Q: What does r2SCAN + T-matrix and Boltzmann transport give for Ni<sub>i</sub> in zinc-blende gallium monoarsenide (F-43m) (neutral, 1e20 defects/cm³) (remark: this method missed its lab check)?
A: The mean phonon-defect scattering rate from the force-constant change alone (0.5 THz) is 0.014 ns⁻¹, the mean phonon-defect scattering rate from the force-constant change alone (1 THz) is 0.31 ns⁻¹, the mean phonon-defect scattering rate from the force-constant change alone (1.5 THz) is 3.9 ns⁻¹, the mean phonon-defect scattering rate from the force-constant change alone (2 THz) is 41 ns⁻¹, the mean phonon-defect scattering rate from the force-constant change alone (3 THz) is 47 ns⁻¹ and the mean phonon-defect scattering rate from the force-constant change alone (4 THz) is 57 ns⁻¹.

Q: What does RPBE//r2SCAN+rVV10 give for the etch step (*Si)3SiF + H2O(g) + H2O(g) → (*Si)3Si(OH) + HF(g) + H2O(g) (H2O replacing F, with a second H2O as the proton's relay) on Si(111) capped by a monolayer of F, one on each topmost Si (1.15 nm² cell) (remark: not checked against measurements)?
A: The co-adsorption energy of both molecules before reaction (negative if bound) is 0.18 eV, the reaction energy (from the separated reactants to the separated products) is 0.33 eV, the reaction energy (from the separated reactants to the adsorbed products, before desorption) is 0.30 eV and the desorption energy of both gaseous products is 0.03 eV.

Task: estimate the LAK with a full core hole on r2SCAN geometries result for an O atom (neighbours Ga at 1.82 Å (which has 4 O), Zn at 1.89 Å (3 O), In at 2.17 Å (6 O)) in a-InGaZnO<sub>4</sub> (defect-free, quenched sample 3, 1 eV broadening, energy scale calibrated to ZnO's measured peak) (remark: such values missed their lab check; a learned potential made the glass).
Answer: onset of the O K-edge absorption (where the cross-section reaches 0.25 Mb) 532.17 eV, centroid of the O K-edge absorption (over 528 to 548 eV) 538.50 eV, peak energy of the O K-edge absorption (1st of 3 peaks) 534.5 eV, peak energy of the O K-edge absorption (2nd of 3 peaks) 537.5 eV and peak energy of the O K-edge absorption (3rd of 3 peaks) 544.5 eV

Task: estimate the DFT (r2SCAN) result for an O atom (bonded to 3 In; 3.21 Å from the defect) at an O vacancy (charge 0; the missing O was bonded to 3 In; nearest metals In at 1.9 Å, In at 2.5 Å, In at 2.5 Å, In at 3.1 Å and In at 3.3 Å) in amorphous indium-zinc oxide (5:1 In:Zn) (remark: not checked against measurements; a learned potential made the glass; it may ionize in a larger cell; with the core hole its sign may differ).
Answer: initial-state O 1s binding-energy shift (relative to its element's mean in the defect-free film) -0.32 eV and initial-state O 1s binding-energy shift (relative to the same atom without the defect) 0.00 eV

Task: estimate the DFT (r2SCAN) result for Na<sub>Al</sub> in YAG (yttrium aluminium garnet) (Ia-3d) (on the 16a site with 6 O neighbours at a mean 1.92 Å).
Answer: unpaired electrons (charge 0) 0.0

Q: What does r2SCAN ΔSCF on r2SCAN+rVV10 geometries give for a surface Ir atom (bonded to H and 9 Ir, and to P of the adsorbate; 0.2 Å above the adsorbate-free surface's top heavy atom) beside reacted PH3 (split into PH2 (on Ir) and H (on Ir)) on pristine iridium (111) substrate (coverage 0.98 per nm²) (remark: its lab check passed, but had no case like this; other products may be lower)?
A: The core-level Ir 4f7/2 binding energy (from the Fermi level, calibrated to one measured line) is 60.64 eV, the core-level Ir 4f7/2 binding-energy shift (relative to the substrate's own line) is -0.17 eV, the initial-state part of the Ir 4f7/2 shift (relative to the substrate's own line) is -0.35 eV and the final-state (screening) part of the Ir 4f7/2 shift (relative to the substrate's own line) is 0.18 eV.

Q: What does LDA + Landauer transport give for Co in the core of the Σ13 (431)[-111] STGB in FCC Cu (substituting for Cu, 3.07 solute atoms per nm²) (remark: the same calculation in r2SCAN missed its lab check on pure metals' clean boundaries; the functionals differ widely on the added resistance; what a magnetic solute adds depends strongly on the functional; may not be converged)?
A: The specific resistance of one spin channel alone (spin up) is 0.369 fΩ m² and the specific resistance of one spin channel alone (spin down) is 1.73 fΩ m².

Task: estimate the DFT-PBEsol result for Ti-site-substituted SrTiO<sub>3</sub> in the perovskite structure (1 Zr per 4 f.u.) (stress-free, space group P1, pseudocubic axes a ≤ b ≤ c, single domain at 0 K and fixed strain) (remark: the same calculation in r2SCAN+rVV10 missed its lab check; a very soft mode makes the permittivity uncertain along one axis; the cell is polar, so this may be a frozen ferroelectric's response; omits the quantum motion that keeps real SrTiO3 non-polar).
Answer: mean static permittivity 90.2, static permittivity along a 107, static permittivity along b 111 and static permittivity along c 52.5

Q: What does rev-vdW-DF2 give for cyclo[C(CC)CHCHC(CH)CHCH]_ads → cyclo[C(C)CHCHC(CC)CHCH]_ads + H_ads at the ruthenium (0001) surface (remark: not checked against measurements)?
A: The reaction energy (each species adsorbed separately) is -0.20 eV.

Q: What does hybrid DFT (HSE06) give for ZrO<sub>2</sub>:Ca (Pca2₁, 6.25% cation-site substitution, 3.12% of O sites vacant for charge balance) (stress-free, one quasi-random Zr30Ca2O62 cell) (remark: not checked against measurements; the polar phase is strongly distorted)?
A: The Hill bulk modulus is 202 GPa and the Hill shear modulus is 88 GPa.

Q: What does DFT (r2SCAN) give for Hf<sub>0.5</sub>Zr<sub>0.5</sub>O<sub>2</sub>:Cd (Pca2₁, 9.38% cation-site substitution, 4.69% of O sites vacant for charge balance) (stress-free, one quasi-random Zr15Hf14Cd3O61 cell, single domain, axis 1 the long one and 3 along the polarization as counted from fluorite) (remark: not checked against measurements; the polar phase is strongly distorted; a more distorted form of the stress-free polar phase is lower)?
A: The piezoelectric constant e31 is 0.02 C/m², the piezoelectric constant e32 is -0.95 C/m², the piezoelectric constant e15 is 0.70 C/m² and the piezoelectric constant e24 is 1.33 C/m².

Q: What does DFT (r2SCAN) give for HfO<sub>2</sub>:Ba (Pca2₁, 3.12% cation-site substitution, 1.56% of O sites vacant for charge balance) ((001) film at -2% biaxial strain, one quasi-random Hf31BaO63 cell) (remark: not checked against measurements)?
A: The mean static permittivity (at fixed strain) is 20.3, the static permittivity normal to the film (at fixed strain) is 21.9, the mean optical permittivity is 4.71, the static permittivity along the long axis a (at fixed strain) is 18.3, the static permittivity along b (at fixed strain) is 20.7 and the static permittivity along the polar axis c (at fixed strain) is 21.9.

Q: What does transition-state theory on HSE06-D3(BJ)//r2SCAN+rVV10 give for the reaction O-H* + (O)2Si(OEt)2* → (O)3Si(OEt)* + EtOH (later ligand exchange; following O-H* + Si(OEt)4 → O-Si(OEt)3* + EtOH and then O-H* + O-Si(OEt)3* → (O)2Si(OEt)2* + EtOH; the grafted Si is bonded to two O of the surface) on amorphous SiO<sub>2</sub> with an areal OH density of 4.1 groups/nm² (1.45 nm² cell) (remark: r2SCAN+rVV10 missed its lab check on barriers; may be largely strain; one patch of a glass that a learned potential made)?
A: The log10 of the rate constant of crossing the barrier in s⁻¹ (100 °C) is -12.3, the log10 of the rate constant of crossing the barrier in s⁻¹ (200 °C) is -7.0, the log10 of the rate constant of crossing the barrier in s⁻¹ (300 °C) is -3.6 and the log10 of the rate constant of crossing the barrier in s⁻¹ (400 °C) is -1.2.

Task: estimate the r2SCAN+rVV10//rev-vdW-DF2 result for the reaction CNC(CH2)NC* → CH2CNC* + CN* on Co/Si-terminated CoSi(100) (remark: the same calculation in rev-vdW-DF2 missed its lab check; the slab's lower magnetic state isn't used).
Answer: activation barrier from the adsorbed reactant 1.11 eV

Task: estimate the HISS result for an O vacancy near the amorphous-Al<sub>2</sub>O<sub>3</sub>/bixbyite-In<sub>2</sub>O<sub>3</sub>(001) interface (2.5 Å into the bixbyite In2O3 from interface 2, total charge 0, reaction: the O vacancy + H2 → 2 H on its cations) (remark: one path at one site in one model; not checked against measurements).
Answer: energy of the initial state relative to the neutral site alone and H2 in the gas 1.11 eV, energy of the transition state relative to the neutral site alone and H2 in the gas 1.43 eV and energy of the final state relative to the neutral site alone and H2 in the gas -0.18 eV

Task: estimate the DFT (LDA) result for Sc-doped wurtzite GaN with Sc on 8.33% of cation sites (stress-free, one quasi-random Ga44Sc4N48 cell, uniform polarization reversal through the layered hexagonal structure) (remark: not checked against measurements).
Answer: switching barrier 402.7 meV per formula unit and energy of the reversed state relative to the start, with the dopants left in place -0.1 meV per formula unit